Simulation summary

[r²SCAN] B-tantalum(V) oxide, Mg at an interstitial site: net atomic charge of Mg from Bader analysis, defect charge state +2 = 1.75 e
[r²SCAN] ferroelectric lithium metatantalate, Mg at an interstitial site (remark: the guest may have taken a host atom's site): net atomic charge of Mg from Bader analysis, defect charge state +2 = 1.76 e
[r2SCAN+rVV10] MgCl2(10-14), top Mg atom (originally bonded to 5 Cl) carrying 1 TMEDA (TMEDA = tetramethylethylenediamine), 1.56 nm² cell: net Bader charge on the Mg atom = 1.74 e, total net charge on the ligands (Bader) = 0.00 e, outward shift of the Mg atom = 0.40 Å, shortest bond length between the Mg atom and the surface = 2.43 Å, CN of Mg to the surface (remaining bonds, excluding ligands) = 5
[r2SCAN+rVV10] MgF2(110), top Mg atom (originally bonded to 5 F) carrying 1 HCOO (the surface has 1 F fewer), 1.58 nm² surface cell: net Bader charge on the Mg atom = 1.79 e, total net charge on the ligands (Bader) = -0.87 e, outward shift of the Mg atom = 0.15 Å, shortest bond length between the Mg atom and the surface = 2.00 Å, CN of Mg to the surface (remaining bonds, excluding ligands) = 5
[r²SCAN] Al7BN8 (space group Cm), Mg incorporated on the B sublattice, ordered alloy: net atomic charge of Mg from Bader analysis, defect charge state -1 = 1.70 e
[r²SCAN] cubic scandium(III) oxide, Mg at an interstitial site (remark: this charge state isn't settled): net atomic charge of Mg from Bader analysis, defect charge state -2 = 1.72 e, net atomic charge of Mg from Bader analysis, defect charge state -3 = 1.72 e, net atomic charge of Mg from Bader analysis, defect charge state -4 = 1.72 e
[r2SCAN+rVV10] GaN (10-10) (clean surface, in-plane strain +3.0%), neutral Mg atom on Ga's site, 1.40 nm² surface cell (remark: a carrier lies partly on the slab's underside; its electronic state is in doubt): Bader charge of the Mg atom (in the sixth atomic layer) = 1.70 e
[r2SCAN+rVV10] 3R-MoS2 (space group R3m), Mg on Mo's site: net atomic charge of Mg from Bader analysis, defect charge state 0 = 1.69 e, net atomic charge of Mg from Bader analysis, defect charge state -1 = 1.69 e, net atomic charge of Mg from Bader analysis, defect charge state -2 = 1.69 e
[r²SCAN] C (space group Fd-3m), Mg on C's site: net atomic charge of Mg from Bader analysis, defect charge state 0 = 1.60 e, net atomic charge of Mg from Bader analysis, defect charge state -1 = 1.60 e, net atomic charge of Mg from Bader analysis, defect charge state -2 = 1.61 e
[r²SCAN] ordered Ge0.25Si0.75 (space group P-4m2), Mg incorporated on the Ge sublattice, ordered alloy (remark: this charge state isn't settled; may be far off, from a poor partition): net atomic charge of Mg from Bader analysis, defect charge state 0 = 1.49 e
[r²SCAN] cubic SrTiO3 (space group Pm-3m), Mg on Ti's site: net atomic charge of Mg from Bader analysis, defect charge state 0 = 1.75 e, net atomic charge of Mg from Bader analysis, defect charge state -2 = 1.75 e
[r2SCAN+rVV10] aluminium antimonide (AlSb), Mg incorporated on the Al sublattice: net atomic charge of Mg from Bader analysis, defect charge state -1 = 1.55 e
[r²SCAN] zincblende boron monophosphide (space group F-43m), Mg incorporated on the B sublattice: net atomic charge of Mg from Bader analysis, defect charge state 0 = 1.57 e, net atomic charge of Mg from Bader analysis, defect charge state -1 = 1.58 e
[r²SCAN] tungstic oxide (WO3) (space group P21/c), Mg at an interstitial site: net atomic charge of Mg from Bader analysis, defect charge state +2 = 1.78 e
[r²SCAN] Si2CN4 (space group Aea2), Mg on Si's site (remark: this charge state isn't settled): net atomic charge of Mg from Bader analysis, defect charge state +4 = 1.74 e, net atomic charge of Mg from Bader analysis, defect charge state -2 = 1.72 e